Computed values

Crystal & System & Method & Remark & Result \\
\hline
surface dissociation step C2H6(ad) → 2 CH3(ad) on nickel(111) & - & harmonic transition-state theory on RPBE//rev-vdW-DF2 & the reactant is unbound in this method, so this means little & log10(kf/s⁻¹) at 200 °C -14.9; log10(kf/s⁻¹) at 300 °C -10.3; log10(kf/s⁻¹) at 400 °C -7.1 \\
gas-phase dissociation HfCpBr3 → HfBr3 + Cp & - & r²SCAN-D4//ωB97X-D3(BJ) & not checked against measurements & bond dissociation energy D_0 4.33 eV \\
clean TiN(100) & MoO2Cl2 adsorbed on a full inhibitor layer of benzotriazole (bound by benzotriazole → C6H4N3* + ½ H2; 5.0 per nm²), less one molecule per cell,, A = 1.78 nm² per cell & r²SCAN+rVV10 & not checked against measurements; it binds more strongly between the inhibitors; its electronic state is in doubt & ΔE_ads for the molecularly adsorbed state (negative = stable) -0.44 eV \\
HF-induced splitting of SiH2(OH)-GeH3 (SiGe model cluster) at its Si–Ge bond under aqueous conditions & microsolvated by 3 extra waters, 1 mol/L etchant, associative route & ωB97M-V/C-PCM//B3LYP-D4 & this method missed its lab check; the change with temperature is unreliable; ωB97M-V's barriers for Ge and SiGe are far above those from measured etch rates & base-10 logarithm of the per-bond Eyring rate in s⁻¹ at 80 °C and an etchant concentration of 1 mol L⁻¹ 1.3 \\
capture of a free electron by vapor-phase GaH2(OH) with dissociation to GaH2⁻ + OH & - & PBE0-D3(BJ)//ωB97X-D3(BJ) & not checked against measurements & thermochemical reaction threshold ΔE(0 K) 3.32 eV \\
amorphous phase of TiSi2O6 & reaction Ti-O + H2O → Ti-OH + H-O of one molecule with one Ti-O bond, at a representative 1.81 Å Ti–O bond, with the attacked Ti coordinated by 4 O, and the leaving O by 1 Si and 1 Ti at 155° to that bond & transition-state theory on r²SCAN+rVV10 & not checked against measurements; a learned potential made the glass; other bonds change too; may be several orders of magnitude too high; the search is unsure in glasses with a metal; the attacked bond doesn't fully break; no tunnelling or back reaction & log10 of the reaction rate constant k in s⁻¹ at 25 °C, starting from the molecular precursor state beside the bond 1.1; log₁₀ of the pseudo-first-order rate constant per bond in s⁻¹, in equilibrium with gas at 1 bar and 25 °C 0.8 \\
In-Ga-Zn oxide (amorphous, 4:1:1 metal atomic ratio) & In atom (bonded to 5 O; 3.19 Å from the defect) at an O vacancy (charge 0; the missing O was bonded to 2 In and 1 Ga; nearest metals In at 1.6 Å, In at 1.8 Å, Ga at 2.8 Å, In at 3.2 Å and In at 3.9 Å) & HSE06 on r²SCAN geometries & such values missed their lab check, which had only other elements; a learned potential made the glass; includes a lasting rearrangement of the glass & QCC C_Q for In-115 168 MHz \\
isolated slab with 10 metal-atom layers built from bulk ferroelectric Pca21 ZrO2 in the (101) orientation & polar c axis, bare surfaces, positive and negative faces defined by the polarization before relaxation & r²SCAN+rVV10 & not checked against measurements; the film left that phase as it relaxed, and what it became depends on the search & mean bond length in cation plane 1 from the P+ surface 2.074 Å; mean bond length in cation plane 2 from the P+ surface 2.142 Å; mean bond length in cation plane 3 from the P+ surface 2.143 Å; mean bond length in cation plane 4 from the P+ surface 2.147 Å; mean bond length in cation plane 5 from the P+ surface 2.147 Å; mean bond length in cation plane 6 from the P+ surface 2.147 Å \\